Simulation summary

Task: estimate the HSE06+D3(BJ) result for BrI3MgV (C2/m).
Answer: bulk modulus K 23 GPa

Q: What does MACE-MPA-0 (machine-learned potential) give for MoNi6Zn intermetallic (P4/mmm)?
A: The bulk modulus K is 192 GPa.

Q: What does vdW-DF2 give for Al3As2InSb2 (R3m)?
A: The bulk modulus K is 42 GPa.

Task: estimate the MACE-MPA-0 (machine-learned potential) result for tantalum titanium vanadium nitride (Ta2TiVN4) (P4mm).
Answer: bulk modulus K 297 GPa

Task: estimate the PBEsol result for barium rhodium antimonide (BaRh2Sb2) (I4/mmm).
Answer: bulk modulus K 68 GPa

Q: What does LDA give for Pb4Se4SnTe (R3m)?
A: The bulk modulus K is 56 GPa.

Task: estimate the PBEsol result for Sc2Au2C (R-3m).
Answer: bulk modulus K 120 GPa

Task: estimate the PBEsol result for ScNi4Ag intermetallic (F-43m).
Answer: bulk modulus K 174 GPa